r²SCAN predicts that substitutional Zr on the Ti site (ZrTi) in TiGeSi [Fdd2] (25% Zr substitution) has a DOS within ~0.4 eV of E_F of 0.329 states/eV per atom.